Calculations on MoCo4Ga3 (I4/mmm, No. 139) with WC (remark: doubtful: it includes the strain energy of another functional's geometry) yield a formation enthalpy of -0.22 eV per atom.
With r2SCAN, we obtain for Li8Cu (I4/mmm, No. 139) (-1% equibiaxial strain in (100)) an electronic density of states near the Fermi level (within about 0.2 eV) of 0.423 states/eV per atom.
With PBEsol, we obtain for ZnIrF6 (R-3, No. 148) (remark: without LO-TO splitting) an ω_max(Γ) of 624 cm⁻¹.
With PBEsol, we obtain for HfTiRuNi (P4mm, No. 99) a formation enthalpy of -0.55 eV per atom.